Simulation summary

## Pt2Mo-type VNi2, (110) facet, 10.2 Å film
PBE results
work function: 4.48 eV

## ordered Ga0.5Al0.5P (R3m), under -2.4% of biaxial strain in the (0001) plane ({111} on the underlying cubic axes)
PBEsol results
lattice constant a: 3.765 Å
lattice constant c: 38.26 Å